Crystal  System  Functional  Remark  E_seg(6→4), negative = favourable [eV]
clean GaN(0001) with a 2×2 Ga-adatom reconstruction  neutral As atom on N's site, slab model with a 1.05 nm² lateral cell  RPBE//r2SCAN+rVV10  r2SCAN+rVV10 missed its lab check; includes a rearrangement of the surface  -0.51